Calculated properties

* ferroelectric orthorhombic hafnium(IV) oxide, H_{i} center, overall spin moment 1 μB when the defect charge is 0, 0 μB when it is -1, metastable arrangement when it is 0: HSE06 (remark: one charge is never the lowest (negative U)) mass-weighted displacement ΔQ between the charge states (0/-1) 4.61 amu^½ Å, largest displacement of an atom between the charge states (0/-1) 0.47 Å
* diamond cubic elemental silicon in No. 227, B_{Si}-V_{Si}, total spin moment of 0 μB in the +1 charge state and 1 μB in the 0 charge state: HISS mass-weighted displacement ΔQ between the charge states (+1/0) 3.72 amu^½ Å, largest displacement of an atom between the charge states (+1/0) 0.38 Å
* β-trisilicon tetranitride in No. 176, Ti_{i} center, total spin moment of 3 μB in the +1 charge state and 2 μB in the 0 charge state: HISS (remark: one charge is never the lowest (negative U)) mass-weighted displacement ΔQ between the charge states (+1/0) 1.34 amu^½ Å, largest displacement of an atom between the charge states (+1/0) 0.15 Å
* alpha-gallium mononitride, N_{i} center, total spin moment of 1 μB in the +2 charge state and 2 μB in the +1 charge state: HSE06 mass-weighted displacement ΔQ between the charge states (+2/+1) 2.46 amu^½ Å, largest displacement of an atom between the charge states (+2/+1) 0.20 Å
* α-quartz SiO2 in P3221, interstitial Cu, net spin 0 μB at charge +1 and 1 μB at charge 0: HISS (remark: one charge is never the lowest (negative U)) mass-weighted displacement ΔQ between the charge states (+1/0) 8.98 amu^½ Å, largest displacement of an atom between the charge states (+1/0) 0.92 Å
* 3C-carborundum, Ni_{Si} center, total spin moment of 1 μB in the +1 charge state and 2 μB in the 0 charge state: HISS mass-weighted displacement ΔQ between the charge states (+1/0) 0.84 amu^½ Å, largest displacement of an atom between the charge states (+1/0) 0.06 Å
* indium gallium zinc oxide in No. 10, N_{i} center, cation-ordered cell, M = 2 μB at charge +1, M = 1 μB at charge 0, metastable structure in charge state +1: DD-r²SCAN (remark: one charge is never the lowest (negative U)) mass-weighted displacement ΔQ between the charge states (+1/0) 3.32 amu^½ Å, largest displacement of an atom between the charge states (+1/0) 0.18 Å